Relaxed structures from a DFT study of the reaction O-Ta(NMe2)4* + H2O → O-Ta(NMe2)3(OH)* + HNMe2 (co-reactant's ligand exchange; following O-H* + Ta(NMe2)5 → O-Ta(NMe2)4* + HNMe2; the grafted Ta is bonded to one O of the surface) on hydroxylated hexagonal La2O3(0001), with 10.0 OH per nm²

They can include metastable forms and reference structures, such as a clean host or a free molecule. Learned potentials proposed many of the starting structures, and made any amorphous part.

A slab (C6H30La36N3O61Ta), relaxed in r2SCAN+rVV10 with the first 45 atoms held:
137
Lattice="11.7859 0 0 -5.893 10.2069 0 0 0 30" pbc="T T F"
O 1.963 1.134 6
O 5.892 1.134 6
O 9.82 1.134 6
O -0.001 4.536 6
O 3.927 4.536 6
O 7.856 4.536 6
O -1.966 7.938 6
O 1.963 7.938 6
O 5.892 7.938 6
La -0.001 2.267 6.603
La 3.928 2.267 6.603
La 7.856 2.267 6.603
La -1.965 5.67 6.603
La 1.963 5.67 6.603
La 5.892 5.67 6.603
La -3.93 9.072 6.603
La -0.001 9.072 6.603
La 3.928 9.072 6.603
O 3.926 0 8.106
O 7.855 0 8.106
O 11.784 0 8.106
O 1.962 3.402 8.106
O 5.891 3.402 8.106
O 9.82 3.402 8.106
O -0.002 6.805 8.106
O 3.926 6.805 8.106
O 7.855 6.805 8.106
La 1.96 1.131 9.585
La 5.888 1.131 9.585
La 9.817 1.131 9.585
La -0.005 4.533 9.585
La 3.924 4.533 9.585
La 7.853 4.533 9.585
La -1.969 7.936 9.585
La 1.96 7.936 9.585
La 5.888 7.936 9.585
O -0.004 2.265 10.241
O 3.924 2.265 10.241
O 7.853 2.265 10.241
O -1.968 5.668 10.241
O 1.96 5.668 10.241
O 5.889 5.668 10.241
O -3.933 9.07 10.241
O -0.004 9.07 10.241
O 3.924 9.07 10.241
O 5.879 1.053 12.022
O 1.899 1.164 12.039
O 9.888 1.166 12.037
O 5.887 7.922 11.954
O 3.98 4.571 12.099
O 7.794 4.565 12.085
O -1.917 7.897 12.114
O 1.921 7.917 12.122
O -0.012 4.552 12.263
La 3.897 2.231 12.682
La 7.873 2.218 12.678
La -2.059 5.645 12.734
La 2.032 5.65 12.727
La 5.894 5.772 12.72
La -3.98 9.084 12.743
La -0.007 9.08 12.671
La 3.992 9.102 12.743
La 0.001 2.228 12.825
O 5.9 2.815 14.171
O 5.943 9.876 14.155
O 9.295 3.236 14.315
O 2.419 3.252 14.297
O -4.027 7.16 14.284
O 4.02 7.225 14.307
O 3.659 0.191 14.418
O 8.11 0.236 14.43
H 5.877 3.662 14.683
O -1.679 5.881 15.11
O 1.647 5.918 15.078
O -0.015 8.717 15.054
O 5.868 5.218 15.237
O -0.024 2.3 15.426
La 5.874 0.835 15.734
La 5.891 7.783 15.723
La 2.012 1.283 15.768
La 3.654 4.711 15.767
La 8.077 4.699 15.79
La 9.674 1.408 15.857
La -2.042 7.989 15.946
La 2.064 8.055 15.9
La -0.001 4.605 16.053
O 4.187 2.452 16.581
O 7.445 2.489 16.683
O -4.158 9.261 16.687
O 4.302 9.416 16.758
O -1.876 3.618 17.346
O 3.843 6.646 17.263
O 7.949 6.551 17.292
O -0.019 6.891 17.298
O 1.541 9.965 17.42
H 7.533 2.222 17.604
H 4.208 2.491 17.555
O 1.921 4.034 17.562
H 3.953 9.306 17.65
H -4.138 9.194 17.659
O -1.462 9.916 17.69
H 0.924 9.72 18.118
H 2.015 4.701 18.25
H -3.839 6.721 18.236
H 3.925 6.721 18.217
H 2.067 2.506 18.266
H 9.677 3.641 18.277
H -0.054 6.863 18.257
O 2.113 1.516 18.385
Ta 3.59 0.406 19.142
H 6.217 3.265 19.31
H 0.405 0.503 19.369
H 6.36 1.497 19.37
H -0.057 8.467 19.372
H 5.853 8.991 19.389
N 4.401 2.238 19.615
H 4.017 4.322 19.612
N -3.884 9.4 19.693
C 5.836 2.354 19.799
C -5.285 9.755 19.848
H 7.376 7.384 20.019
H 2.653 3.298 20.104
H -2.663 7.712 20.057
C 3.736 3.403 20.155
C -3.642 8.114 20.322
C -0.137 8.759 20.419
N -1.131 9.793 20.572
H 0.854 9.097 20.762
H 6.11 2.414 20.864
H -5.569 9.816 20.91
H -0.387 7.859 21.007
H 4.012 3.562 21.21
H -3.694 8.171 21.42
H 3.907 0.809 22.049
C -1.269 10.195 21.954
H 5.582 0.332 22.371
H -1.62 9.367 22.586

A slab (C6H30La36N3O61Ta), relaxed in r2SCAN+rVV10 with the first 45 atoms held:
137
Lattice="11.7859 0 0 -5.893 10.2069 0 0 0 30" pbc="T T F"
O 1.963 1.134 6
O 5.891 1.134 6
O 9.82 1.134 6
O -0.001 4.536 6
O 3.927 4.536 6
O 7.856 4.536 6
O -1.966 7.938 6
O 1.963 7.938 6
O 5.891 7.938 6
La -0.001 2.267 6.603
La 3.928 2.267 6.603
La 7.856 2.267 6.603
La -1.965 5.67 6.603
La 1.963 5.67 6.603
La 5.892 5.67 6.603
La -3.93 9.072 6.603
La -0.001 9.072 6.603
La 3.928 9.072 6.603
O 3.926 0 8.106
O 7.855 0 8.106
O 11.784 0 8.106
O 1.962 3.402 8.106
O 5.891 3.402 8.106
O 9.82 3.402 8.106
O -0.002 6.805 8.106
O 3.926 6.805 8.106
O 7.855 6.805 8.106
La 1.96 1.131 9.585
La 5.888 1.131 9.585
La 9.817 1.131 9.585
La -0.005 4.533 9.585
La 3.924 4.533 9.585
La 7.853 4.533 9.585
La -1.969 7.936 9.585
La 1.96 7.936 9.585
La 5.888 7.936 9.585
O -0.004 2.265 10.241
O 3.924 2.265 10.241
O 7.853 2.265 10.241
O -1.968 5.668 10.241
O 1.96 5.668 10.241
O 5.889 5.668 10.241
O -3.933 9.07 10.241
O -0.004 9.07 10.241
O 3.924 9.07 10.241
O 5.876 1.043 12.011
O 1.897 1.16 12.044
O 9.891 1.179 12.04
O 5.877 7.937 11.964
O 3.968 4.572 12.1
O 7.776 4.575 12.076
O -1.9 7.877 12.116
O 1.939 7.904 12.135
O 0.002 4.565 12.271
La 3.906 2.219 12.671
La 7.854 2.221 12.68
La 5.889 5.783 12.725
La -3.952 9.066 12.737
La 0.002 9.073 12.672
La 3.984 9.118 12.747
La -0.005 2.249 12.799
La -2.068 5.633 12.75
La 2.043 5.64 12.77
O 5.851 2.76 14.212
O -5.699 9.872 14.233
O 2.473 3.193 14.315
O 9.19 3.277 14.322
O -4.035 7.103 14.263
O 3.667 0.095 14.407
O 8.118 0.274 14.377
O 4.002 7.364 14.366
H 5.849 3.649 14.657
O 0.059 8.669 15.048
O -1.655 5.888 15.132
O 5.786 5.18 15.189
O 1.746 5.797 15.178
O -0.13 2.347 15.328
La 5.891 0.792 15.743
La 1.889 1.249 15.657
La 8.033 4.744 15.765
La 5.925 7.819 15.75
La 9.58 1.423 15.878
La 3.666 4.527 15.907
La -1.986 8.003 15.942
La 2.13 7.985 15.925
La -0.014 4.595 16.151
O 4.084 2.168 16.672
O 7.312 2.587 16.704
O -4.029 9.338 16.83
O 4.471 9.492 16.797
O 7.804 6.587 17.249
O 3.89 6.613 17.258
O 0.025 6.861 17.32
O 1.815 10.094 17.271
O 1.788 3.499 17.407
O -1.961 3.616 17.366
H 3.917 2.048 17.619
H 7.566 2.41 17.615
H 4.017 9.387 17.64
H -3.943 9.287 17.795
O -1.098 9.696 17.765
H 1.409 10.186 18.14
H 3.939 6.659 18.216
H 7.73 6.866 18.164
H 2.03 3.322 18.32
H 9.621 3.725 18.299
H -0.006 7.092 18.253
H 5.878 2.482 18.787
H -2.146 7.002 18.877
H 4.633 3.719 18.98
H 1.965 0.475 19.437
H 1.195 8.543 19.44
C 5.129 2.867 19.478
Ta -1.416 10.02 19.519
O -3.415 9.903 19.667
N 4.165 1.842 19.836
C -2.265 7.114 19.955
H -3.34 7.236 20.181
H 2.42 9.582 20.187
H 2.668 3.257 20.349
C 1.397 9.19 20.295
N 6.322 0.066 20.383
H 5.646 3.283 20.356
H -1.937 6.17 20.413
N -1.482 8.22 20.453
C 3.213 2.4 20.779
H 2.487 1.655 21.103
H 7.619 1.509 21.241
H 1.376 8.56 21.198
C 6.697 0.951 21.466
H 5.905 1.665 21.681
H 3.717 2.789 21.679
C -1.469 8.222 21.903
H -1.061 7.279 22.293
H -2.481 8.337 22.324
H -0.851 9.04 22.281
H 6.894 0.384 22.39
